According to HSE06 on r2SCAN geometries, an O atom (bonded to 3 In and 1 Ga; 2.68 Å from the defect) at interstitial H (charge -1; as H on metal; nearest metals Ga at 1.6 Å, Ga at 2.3 Å, In at 2.5 Å, Ga at 3.0 Å and Ga at 3.2 Å) in amorphous InGaZnO4 cooled from the melt at 270 K/ps (remark: such values missed their lab check; a learned potential made the glass; usually not the lowest form at this charge) has a C_Q(¹⁷O) of -3.11 MHz.